When gaseous MgCpCl (name: chloro(cyclopentadienyl)magnesium) is calculated with binary-encounter-Bethe (BEB) theory on Hartree-Fock orbitals with an ωB97M-V threshold (remark: not checked against measurements), the total electron impact ionisation cross-section at 70 eV is 16.0 Å², the total electron impact ionisation cross-section at 100 eV is 15.3 Å², the total electron impact ionisation cross-section at 200 eV is 11.9 Å², the total electron impact ionisation cross-section at 500 eV is 6.86 Å² and the total electron impact ionisation cross-section at 1000 eV is 4.13 Å².
We ran binary-encounter-Bethe (BEB) theory on G0W0 levels//ωB97X-D3(BJ) on gaseous In(allyl)Me2 (name: (allyl)dimethylindium) (remark: not checked against measurements) and found that its total electron impact ionisation cross-section at 70 eV is 19.7 Å², its total electron impact ionisation cross-section at 100 eV is 19.0 Å², its total electron impact ionisation cross-section at 200 eV is 15.1 Å², its total electron impact ionisation cross-section at 500 eV is 8.93 Å² and its total electron impact ionisation cross-section at 1000 eV is 5.44 Å².
We ran binary-encounter-Bethe (BEB) theory on G0W0 levels//ωB97X-D3(BJ) on gaseous BiBr (name: bismuth monobromide) (remark: not checked against measurements) and found that its total electron impact ionisation cross-section at 70 eV is 9.66 Å², its total electron impact ionisation cross-section at 100 eV is 8.71 Å², its total electron impact ionisation cross-section at 200 eV is 6.21 Å², its total electron impact ionisation cross-section at 500 eV is 3.36 Å² and its total electron impact ionisation cross-section at 1000 eV is 1.97 Å².
We ran binary-encounter-Bethe (BEB) theory on G0W0 levels//ωB97X-D3(BJ) on gaseous ZnCl (name: zinc monochloride) (remark: not checked against measurements) and found that its total electron impact ionisation cross-section at 70 eV is 6.95 Å², its total electron impact ionisation cross-section at 100 eV is 6.75 Å², its total electron impact ionisation cross-section at 200 eV is 5.54 Å², its total electron impact ionisation cross-section at 500 eV is 3.53 Å² and its total electron impact ionisation cross-section at 1000 eV is 2.26 Å².
We ran binary-encounter-Bethe (BEB) theory on G0W0 levels//ωB97X-D3(BJ) on gaseous Sb(OH) (name: hydroxoantimony) (remark: not checked against measurements) and found that its total electron impact ionisation cross-section at 70 eV is 6.85 Å², its total electron impact ionisation cross-section at 100 eV is 6.46 Å², its total electron impact ionisation cross-section at 200 eV is 4.95 Å², its total electron impact ionisation cross-section at 500 eV is 2.84 Å² and its total electron impact ionisation cross-section at 1000 eV is 1.70 Å².
We ran binary-encounter-Bethe (BEB) theory on Hartree-Fock orbitals with an ωB97M-V threshold on gaseous Te(NEt2)(OH) (name: (diethylamido)(hydroxo)tellurium) (remark: not checked against measurements) and found that its total electron impact ionisation cross-section at 70 eV is 19.1 Å², its total electron impact ionisation cross-section at 100 eV is 18.5 Å², its total electron impact ionisation cross-section at 200 eV is 14.6 Å², its total electron impact ionisation cross-section at 500 eV is 8.56 Å² and its total electron impact ionisation cross-section at 1000 eV is 5.18 Å².
When gaseous SnHI3 (name: hydridotriiodotin) is calculated with binary-encounter-Bethe (BEB) theory on G0W0 levels//ωB97X-D3(BJ) (remark: not checked against measurements), the total electron impact ionisation cross-section at 70 eV is 20.3 Å², the total electron impact ionisation cross-section at 100 eV is 18.4 Å², the total electron impact ionisation cross-section at 200 eV is 13.1 Å², the total electron impact ionisation cross-section at 500 eV is 7.09 Å² and the total electron impact ionisation cross-section at 1000 eV is 4.15 Å².
We ran binary-encounter-Bethe (BEB) theory on G0W0 levels//ωB97X-D3(BJ) on gaseous CoS (name: cobalt monosulfide) (remark: not checked against measurements) and found that its total electron impact ionisation cross-section at 70 eV is 8.22 Å², its total electron impact ionisation cross-section at 100 eV is 8.08 Å², its total electron impact ionisation cross-section at 200 eV is 6.76 Å², its total electron impact ionisation cross-section at 500 eV is 4.28 Å² and its total electron impact ionisation cross-section at 1000 eV is 2.70 Å².
We ran binary-encounter-Bethe (BEB) theory on G0W0 levels//ωB97X-D3(BJ) on gaseous WOCl4(SMe2) (name: tetrachloro(dimethyl sulfide)oxotungsten) (remark: not checked against measurements) and found that its total electron impact ionisation cross-section at 70 eV is 29.9 Å², its total electron impact ionisation cross-section at 100 eV is 28.8 Å², its total electron impact ionisation cross-section at 200 eV is 22.5 Å², its total electron impact ionisation cross-section at 500 eV is 13.0 Å² and its total electron impact ionisation cross-section at 1000 eV is 7.83 Å².
When gaseous SeMeBr (name: bromo(methyl)selenium) is calculated with binary-encounter-Bethe (BEB) theory on G0W0 levels//ωB97X-D3(BJ) (remark: not checked against measurements), the total electron impact ionisation cross-section at 70 eV is 12.0 Å², the total electron impact ionisation cross-section at 100 eV is 11.2 Å², the total electron impact ionisation cross-section at 200 eV is 8.37 Å², the total electron impact ionisation cross-section at 500 eV is 4.68 Å² and the total electron impact ionisation cross-section at 1000 eV is 2.78 Å².
When gaseous SiH(SiH3)2 (name: hydridobis(silyl)silicon) is calculated with binary-encounter-Bethe (BEB) theory on G0W0 levels//ωB97X-D3(BJ) (remark: not checked against measurements), the total electron impact ionisation cross-section at 70 eV is 13.7 Å², the total electron impact ionisation cross-section at 100 eV is 12.5 Å², the total electron impact ionisation cross-section at 200 eV is 9.01 Å², the total electron impact ionisation cross-section at 500 eV is 4.91 Å² and the total electron impact ionisation cross-section at 1000 eV is 2.88 Å².
When gaseous MnS (name: manganese monosulfide) is calculated with binary-encounter-Bethe (BEB) theory on G0W0 levels//ωB97X-D3(BJ) (remark: not checked against measurements), the total electron impact ionisation cross-section at 70 eV is 9.26 Å², the total electron impact ionisation cross-section at 100 eV is 8.74 Å², the total electron impact ionisation cross-section at 200 eV is 6.83 Å², the total electron impact ionisation cross-section at 500 eV is 4.06 Å² and the total electron impact ionisation cross-section at 1000 eV is 2.49 Å².